DFT results

Formula; Space group; Case; experimental value; Theory; Remark; Result
substrate-free Hf₀.₅Zr₀.₅O₂ film with a thickness of 6 cation layers, cut parallel to the (011) plane of the polar Pca21 crystal; -; polar axis c, Hf and Zr in alternate planes, with 3 H2O taken up on each face and 1 × (H⁺ taken off on the positive face and H⁺ added on the negative face) per 37 Å² cell; -; PBEsol on r²SCAN+rVV10 geometries; not checked against measurements; "surface energy σ (mean of both faces, relative to the crystal and free H2O at 0 K) -0.24 J/m2; ΔE vs. bulk m-phase (P21/c) and free H₂O at 0 K -38.3 meV per cation; energy of the parent bulk crystal relative to the bulk monoclinic (P21/c) phase 55.2 meV per cation; H₂O adsorption energy per cell relative to the bare film (negative = favorable) -9.313 eV"
substrate-free ZrO₂ film with a thickness of 8 cation layers, cut parallel to the (101) plane of the polar Pca21 crystal; -; polar axis c, with 1 × (F⁻ added on the positive face and O replaced by F on the negative face) per 37 Å² cell; -; one-shot HSE06 on r²SCAN+rVV10 orbitals and geometries; not checked against measurements; "surface energy σ (mean of both faces, relative to the crystal and free HF and H2O at 0 K) 0.93 J/m2; energy above the monoclinic bulk (space group P21/c), with HF and H₂O referenced to the free molecules at 0 K 330.1 meV per cation; energy of the parent bulk crystal relative to the bulk monoclinic (P21/c) phase 62.4 meV per cation; ΔE per added surface charge pair vs. the bare slab (HF consumed, H₂O released, ΔE < 0 is favorable) -3.957 eV; ionization energy shift with respect to the bare film (referenced to the bulk band edge, average of both faces) 0.44 eV"
substrate-free HfO₂ film with a thickness of 4 cation layers, cut parallel to the (101) plane of the polar Pca21 crystal; -; polar axis c, with 3 H2O taken up on each face and 1 × (H⁺ taken off on the positive face and H⁺ added on the negative face) per 36 Å² cell; -; LDA on r²SCAN+rVV10 geometries; not checked against measurements; "surface energy σ (mean of both faces, relative to the crystal and free H2O at 0 K) -0.46 J/m2; ΔE vs. bulk m-phase (P21/c) and free H₂O at 0 K -210.1 meV per cation; energy of the parent bulk crystal relative to the bulk monoclinic (P21/c) phase 48.6 meV per cation; H₂O adsorption energy per cell relative to the bare film (negative = favorable) -11.243 eV"
self-supporting (112)-cut sheet of tetragonal anatase (I41/amd) TiO₂ made up of 6 layers of cations; -; with 1 × (O replaced by 2 F) on each face per 29 Å² cell; -; r²SCAN on r²SCAN+rVV10 geometries; not checked against measurements; "surface energy σ (mean of both faces, relative to the crystal and free HF and H2O at 0 K) 0.08 J/m2; reaction energy ΔEr of the pristine film with HF, releasing H₂O, per O replaced by 2 F (negative if favourable) -1.655 eV; absolute value of the vacuum-level discontinuity across the film 0.01 eV"
PdAl; P213; (110) surface, outer planes as cut: Pd/Pd/AlPd/Al at depths of 0.0/0.3/1.0/1.7 Å; -; rev-vdW-DF2; not checked against measurements; "surface energy σ (at mid-range chemical potentials) 2.11 J/m2; surface energy σ (Al-poor limit) 1.89 J/m2; surface energy σ (Al-rich limit) 2.32 J/m2"
6-cation-layer α-Al₂O₃(112̄0) slab (corundum, R3̄c) in vacuum; -; indexed on a 4.8 × 4.8 × 13.0 Å cell, with 5 H2O taken up on each face per 36 Å² cell; -; PBEsol on r²SCAN+rVV10 geometries; the same calculation in r2SCAN+rVV10 missed its lab check; "surface energy σ (mean of both faces, relative to the crystal and free H2O at 0 K) -0.85 J/m2; adsorption energy per H₂O relative to the bare film (negative if favorable) -1.333 eV"
molybdenum disilicide; -; (2 1 1̄)-oriented surface, C11b structure, unreconstructed, vicinal to (110), lowest-energy edge termination in PBEsol at midway chemical potentials, whose least coordinated atom is Si with 5 neighbours, stoichiometric; -; RPBE on rescaled PBEsol geometries; not checked against measurements; surface energy σ 2.11 J/m2
β-Ga₂O₃ film (C2/m phase, (001) orientation, free-standing, 6 cation layers); -; indexed on a 12.2 × 3.0 × 5.8 Å cell, 2×1 cell, with 1 × (3 O replaced by 2 N) on each face per 37 Å² cell; -; LDA on r²SCAN+rVV10 geometries; not checked against measurements; "surface energy σ (mean of both faces, relative to the crystal and free NH3 and H2O at 0 K) 3.01 J/m2; energy relative to the bulk β (C2/m) phase and free NH3 and H2O at 0 K 583.0 meV per cation; oxygen-to-nitrogen exchange reaction energy of the bare film with NH₃, evolving H₂O, per 3 O replaced by 2 N (negative when favoured) 3.050 eV; absolute value of the vacuum-level discontinuity across the film 0.00 eV"
titanium disilicide (010) surface; #70; outer planes as cut: Ti/Si/Si/Ti at depths of 0.0/0.7/1.4/2.1 Å, axes: 4.8 × 8.3 × 8.5 Å; -; RPBE//rev-vdW-DF2; not checked against measurements; surface energy σ (at mid-range chemical potentials) 2.29 J/m2
NiAl; Pm-3m; (111) surface, outer planes as cut: Ni/Al/Ni/Al at depths of 0.0/0.8/1.7/2.5 Å; -; r²SCAN+rVV10//rev-vdW-DF2; not checked against measurements; surface energy σ (at mid-range chemical potentials) 2.70 J/m2
zirconium trialuminide (001) surface; #139; outer planes as cut: Al/Zr/Al2/Zr at depths of 0.0/0.1/2.2/4.2 Å, axes: 4.0 × 4.0 × 17.3 Å; -; optB88-vdW//rev-vdW-DF2; not checked against measurements; surface energy σ (at mid-range chemical potentials) 1.77 J/m2
freestanding (101̄0)-oriented film of wurtzite AlN (P63mc, 6 cation layers thick); -; 2×1 cell, with 1 H2O taken up on each face per 31 Å² cell; -; r²SCAN on r²SCAN+rVV10 geometries; the same calculation in r2SCAN+rVV10 missed its lab check; "surface energy σ (mean of both faces, relative to the crystal and free H2O at 0 K) 0.44 J/m2; adsorption energy per H₂O relative to the bare film (negative if favorable) -3.861 eV"
titanium nitride (375) surface; #225; unreconstructed, vicinal to N-ended (111), lowest-energy edge termination in PBEsol at midway chemical potentials, whose least coordinated atom is N with 3 neighbours, with 1 fewer N atom per period than the crystal and its terraces would have; -; DFT-PBEsol; not checked against measurements; surface energy σ (chemical potentials midway between the pure elements' limits) 3.01 J/m2
scandium monosilicide (021) surface; #63; outer planes as cut: Si/Sc/Sc/Si at depths of 0.0/1.1/1.3/2.4 Å, axes: 4.0 × 9.9 × 3.7 Å; -; r²SCAN+rVV10//rev-vdW-DF2; not checked against measurements; surface energy σ 1.89 J/m2
molybdenum (301) surface; #229; unreconstructed, vicinal to (100); Mo (Im-3m): mean surface energy = 1.96 J/m² (solid-vapor, at the melting point); LDA on rescaled PBEsol geometries; not checked against measurements; surface energy σ 3.60 J/m2
a free-standing (11-20) film of 11 cation layers cut from wurtzite (P63mc) GaN; -; bare; -; LDA on r²SCAN+rVV10 geometries; not checked against measurements; "surface energy σ (mean of both faces) 2.04 J/m2; formation energy E_f with respect to bulk wurtzite (P63mc) 331.2 meV per cation; absolute value of the vacuum-level discontinuity across the film 0.00 eV"
vanadium disilicide (202̄1) surface; #180; outer planes as cut: VSi2/V/Si2/Si at depths of 0.0/0.6/0.7/1.2 Å; -; RPBE//rev-vdW-DF2; not checked against measurements; surface energy σ 2.11 J/m2
free-standing (01-11) film of 6 cation layers cut from hexagonal (P-3m1) La2O3; -; indexed on a 3.9 × 3.9 × 6.1 Å cell, 2×1 cell, with 1 H2O taken up on each face per 55 Å² cell; -; r²SCAN+rVV10; this method missed its lab check; "surface energy σ (mean of both faces, relative to the crystal and free H2O at 0 K) 0.43 J/m2; adsorption energy per H₂O relative to the bare film (negative if favorable) -1.716 eV"
Al; Fm-3m; (243) surface, unreconstructed, vicinal to (111); Al (fcc, Fm-3m): mean surface energy = 1.1 J/m²; DFT-PBEsol; not checked against measurements; surface energy σ 1.12 J/m2
trimolybdenum silicide (210) surface; #223; outer planes as cut: Mo/Mo4Si/Mo/Si at depths of 0.0/0.5/1.1/1.6 Å; -; RPBE//rev-vdW-DF2; not checked against measurements; surface energy σ (at mid-range chemical potentials) 2.70 J/m2